Calculated properties

CsRbLiSb (P21/m) | GGA-PBEsol | Debye characteristic temperature from elastic data: 129.3 K